First-principles data

orthorhombic K₂ZnCl₄ in Pna2₁, no. 33 by r2SCAN+rVV10 => 3p-projected electron count per K site in the occupied bands 6.0, centroid of the occupied K 3p PDOS (E_VBM = 0) -11.50 eV, 3d-projected electron count per Zn site in the occupied bands 10, centroid of the occupied Zn 3d PDOS (E_VBM = 0) -4.86 eV, 3p-projected electron count per Cl site in the occupied bands 5.7, centroid of the occupied Cl 3p PDOS (E_VBM = 0) -1.22 eV
monoclinic Y₃PtSn₃ in C2/m, no. 12 by r2SCAN meta-GGA => 5p-projected electron count per Sn site in the occupied bands 3.0, centroid of the occupied Sn 5p PDOS (EF = 0) -2.69 eV